Formula, System, Theory, Remark, Absolute IR intensity A per cell (E-field perpendicular to the surface) [km/mol]
α-cristobalite SiO₂(101) surface with 4.9 single silanol groups per nm², "band of the antisymmetric C-H stretch of CH3 bonded to N (the higher in wavenumber of 2 such; 4 modes per cell) at the reacting site after the step O-SiMe3* + SiH(NMe2)3 → O-SiH(NMe2)2* + SiMe3(NMe2) (earlier: SiMe3(NMe2) binds at O-H and loses NMe2 as HNMe2), 1.6 nm² cell", DFT (PBEsol), not checked against measurements; the product may have lower forms, 6.1